First-principles data

Q: What does MACE-MPA-0 (machine-learned potential) give for Al₈Cu₃Co (space group C222, orthorhombic)?
A: The lowest optical-branch frequency at the BZ center (negative for an imaginary mode) is 74.21 cm⁻¹.

Q: What does MACE-MPA-0 (machine-learned potential) give for PbTeO₃ (space group P2₁/c, monoclinic)?
A: The lowest optical-branch frequency at the BZ center (negative for an imaginary mode) is 36.70 cm⁻¹.

Q: What does PET-OMAD-S (machine-learned potential) give for PbN₃Cl (space group P2₁/m, monoclinic)?
A: The lowest optical-branch frequency at the BZ center (negative for an imaginary mode) is 28.99 cm⁻¹.

Q: What does DFT (PBEsol) give for NiMg₂ (space group I4/mcm, tetragonal)?
A: The lowest optical-branch frequency at the BZ center (negative for an imaginary mode) is -53.40 cm⁻¹.

Task: estimate the DFT (PBEsol) result for CrCsSe₂ (space group R-3m, rhombohedral).
Answer: lowest optical-branch frequency at the BZ center (negative for an imaginary mode) 61.12 cm⁻¹

Task: estimate the MACE-MPA-0 (machine-learned potential) result for AlIn₄P₄Sb (space group Imm2, orthorhombic).
Answer: lowest optical-branch frequency at the BZ center (negative for an imaginary mode) 43.62 cm⁻¹

Q: What does PET-OMat-S (machine-learned potential) give for Al₂Ti₅C₂N (space group R-3m, rhombohedral)?
A: The lowest optical-branch frequency at the BZ center (negative for an imaginary mode) is 84.89 cm⁻¹.

Task: estimate the rVV10 result for SnIrS₄ (space group P2/m, monoclinic).
Answer: lowest optical-branch frequency at the BZ center (negative for an imaginary mode) 82.92 cm⁻¹